Simulation summary

PBEsol ΔSCF on r2SCAN+rVV10 geometries gives a Br atom (bonded to H, and to Ti of the surface) of intact adsorbed HBr on TiO2(101) (anatase, clean surface) (coverage 0.86 per nm²) (remark: not checked against measurements; at best metastable, as a reacted form is lower) an EB(Br 3d5/2) − EB(Br 3d5/2, Br bonded to H in HBr gas) of -0.68 eV.

rev-vdW-DF2 predicts that solid Sm(C5H4SiMe3)3 (C5H4SiMe3 has SMILES C[Si](C)(C)c1cc[cH-]c1) (molecular crystal, space group Pbca, 8 formula units per primitive cell) has a d_avg(Sm–C) of 2.741 Å, a min. intermol. C-H dist. of 2.68 Å, an intermolecular d_min(H···H) of 2.19 Å and an intermolecular d_min(C···C) of 3.46 Å.

r²SCAN gives the Ag-Sn pair (Ag_Zn–Sn_Zn) in ZnO (charge +1, atom: O with 2 Zn at 1.94 Å, 1 Sn at 2.11 Å and 1 Ag at 2.28 Å, 2.1 Å from the defect) a ground-state Bader charge of O of -1.26 e and a change in O Bader charge relative to the perfect crystal of 0.01 e.

r2SCAN ΔSCF on HSE06 geometries gives a Si atom (bonded to 4 Si at 2.36 to 2.39 Å; 2.7 Å from the defect's centre; 4.8 Å into the Si from the interface) at interstitial H (charge -1; 7.4 Å into the Si from the interface) in a stack of Si4O5N2 on (001) silicon (remark: atoms' shifts narrowly missed their lab check; one small model of the interface; the frozen core made Si's shifts 12% too large in test molecules) a Si 2p core-level binding-energy shift ΔEB from the average peak position inside the pristine silicon of -0.47 eV.

r2SCAN+rVV10 gives the reaction Ga* + 3 F* + Si(CH3)3(OCH3)(g) → GaF2(OCH3)(g) + SiF(CH3)3(g) at the added Ga atom (originally bonded to 6 F) on (01-12) GaF3 with one additional GaF3 unit (2.01 nm² cell) (remark: this method missed its lab check on which materials etch) an overall reaction energy per atom removed of 2.66 eV.

r2SCAN ΔSCF on r2SCAN+rVV10 geometries gives a Cl atom (bonded to Ti; one of 3 alike) of intact adsorbed TiCl4 on adsorbate-free Ge(100) with buckled Ge-Ge dimers in a p(2×2) arrangement (coverage 0.78 per nm²) (remark: its lab check passed, but had no case like this) a Cl 2p3/2 core-level binding energy (CLBE, from the surface's pre-adsorption vacuum level, aligned to one measured peak) of 203.05 eV.

optB88-vdW//rev-vdW-DF2 gives the dissociation of adsorbed CH2CCC to adsorbed CHCCC and H on Sc/Si-terminated ScSi(010) (unit cell with c < a < b) (remark: not checked against measurements) a reaction energy for separately adsorbed reactants and products of 0.34 eV.

ωB97M-V//r2SCAN+rVV10 gives the reaction H(g) + F* → HF(g) (abstraction by a radical) at a surface C atom on otherwise H-passivated C(110) diamond surface (a neighbouring C bears H, 1.07 nm² cell) (remark: r2SCAN+rVV10 missed its lab check on barriers) a transition-state energy relative to the adsorbed state of 1.00 eV, an energy of the transition state above the separated reactants of 1.02 eV, a reverse activation energy from the adsorbed products of 2.09 eV and an overall barrier height, largest energy difference between any state and a later, higher one, counting desorption of 1.02 eV.

HSE06 predicts that the Cd-O pair (Cd_Ga–O_P) in GaP (in its lowest form at each charge) (remark: not checked against measurements) has a (0/−2) defect level above the top of the valence band of 1.87 eV, a pressure coefficient of the (0/-2) charge transition level with respect to the valence band edge of 11 meV/GPa and a d[EC − ε(0/-2)]/dP of -31 meV/GPa.

PBEsol ΔSCF on r2SCAN+rVV10 geometries gives a surface Si atom (bonded to 4 Ni and Si, and to Ti of the adsorbate; 0.1 Å below the adsorbate-free surface's top heavy atom) beside reacted TiBr4 (split into Br3Ti (on Ni and Si) and Br (on Si)) on pristine (010) facet of Pnma NiSi (smallest lattice constant b) (coverage 0.89 per nm²) (remark: its lab check passed, but had no case like this; the thin slab distorts; the surface is metastable, as it has a lower form; other products may be lower) an EB(Si 2p3/2) (EF = 0, calibrated to one experimental line) of 99.26 eV and a Si 2p3/2 binding energy shift relative to the substrate peak of -0.50 eV.

optB88-vdW//rev-vdW-DF2 predicts that IrCl3* ⟶ IrCl2* + Cl* on a 19.1 nm⁻² Ir-precovered, Si-terminated IrSi(011) surface (b < a < c) (1.57 nm² cell) (remark: the same calculation in rev-vdW-DF2 missed its lab check on clean surfaces' barriers; the surface itself rearranges) has an apparent activation barrier, referenced to the gas-phase reactant of -5.86 eV.

HSE06 on r2SCAN geometries predicts that an O atom (bonded to 1 In and 2 Ga; 3.30 Å from the defect) at interstitial H (charge -1; as H on metal; nearest metals Zn at 1.7 Å, Zn at 1.7 Å, Ga at 2.6 Å, Ga at 3.1 Å and In at 3.3 Å) in In-Ga-Zn oxide (amorphous, 1:4:1 metal atomic ratio) (remark: such values missed their lab check; a learned potential made the glass; usually not the lowest form at this charge) has a C_Q (e²qQ/h) of ¹⁷O of 6.09 MHz.

GGA-PBEsol predicts that the band of the symmetric N-H stretch of weakly hydrogen-bonded NH2 bonded to Si (one mode per cell) at the reacting site after the step N-H* + Hf(NMe2)4 → N-Hf(NMe2)3* + HNMe2 on β-Si3N4(0001) with surface densities of 6.0 nm⁻² for NH2 and 6.0 nm⁻² for NH (1.5 nm² cell) (remark: such values missed their lab check in r2SCAN+rVV10; the product may have lower forms) has a harmonic vibrational wavenumber ν̃ of 3394 cm⁻¹.

r2SCAN+rVV10//rev-vdW-DF2 gives the reaction CCCHCHCO* → CCHCHCC* + O* on Ir(100) (remark: not checked against measurements) a reaction energy for separately adsorbed reactants and products of 0.10 eV.

r2SCAN+rVV10//rev-vdW-DF2 gives AlH2(CH3)* → AlH2* + CH3* on Al/Ru-terminated RuAl(110) (remark: the same calculation in rev-vdW-DF2 missed its lab check; the barrier may be far too high, as the path may not begin at the reactant's lowest pose; no saddle, as the path falls straight to the products; the slab's lower magnetic state isn't used) an E_max(proposed path) − E(gas-phase reactant) of -3.10 eV.

HISS + transition-state theory with r2SCAN prefactors predicts that H_i in a-In-Ga-Zn-O (In:Ga:Zn = 4:1:1) (mean over samples) (remark: a learned potential made the glass; the activation energy is too high, to judge by measurements) has a log₁₀(D / cm² s⁻¹) in charge state +1 at 100 °C of -20.8, a log₁₀(D / cm² s⁻¹) in charge state +1 at 200 °C of -16.7 and a log₁₀(D / cm² s⁻¹) in charge state +1 at 300 °C of -14.0.